DFT results

r2SCAN+U predicts that Na₃CuCO₇P (P2₁/m, monoclinic) has a net magnetic moment μ of 0.0 μB/atom. r2SCAN predicts that PtSr₂Ba₆ (Fm3̄m, cubic) has a net magnetic moment μ of 0.1 μB/atom. r2SCAN predicts that InCu₂Y₅ (I4/mcm, tetragonal) has a net magnetic moment μ of 0.2 μB/atom. r2SCAN gives Al₂Ti₃ (R3̄m, rhombohedral) a net magnetic moment μ of 0.3 μB/atom.